Within rev-vdW-DF2, the bond-breaking step HCHO* → CH2* + O* on fluorine-precovered molybdenum (110), 10.7 F nm⁻² (periodic surface cell of 1.12 square nanometres) (remark: the layer has a lower arrangement that the search missed; the layer rearranges into a higher form than its reference, and a lower one may exist) is found to have a breaking C-O bond distance at the TS of 1.87 angstrom, a TS imaginary mode frequency with a frozen slab (absolute value) of 513 cm-1, a net atomic Bader charges summed over the adsorbate in the transition state of -1.05 e and a ZPE correction to E_a,fwd of -0.06 eV.
the loss of one O atom from adsorbed CCCH2CH2C(O)O to the Ir(100) surface, leaving CCCH2CH2CO* and O* was studied in rev-vdW-DF2, where its breaking C-O bond distance at the TS equals 1.86 angstrom, its TS imaginary mode frequency with a frozen slab (absolute value) equals 347 cm-1, its net atomic Bader charges summed over the adsorbate in the transition state equals -1.28 e and its ZPE correction to E_a,fwd equals -0.07 eV.